DFT results

crystal & symmetry & functional & conduction-band effective mass [mₑ] \\
\hline
SbPS2Se2 & P1 & LDA & 0.28 \\